First-principles data

formula, symmetry, case, theory, specific surface energy [J m-2]
orthorhombic ReTa(100), "Cmmm, orthorhombic", film thickness 6.3 Å, PET-OMat-S (machine-learned potential), 3.28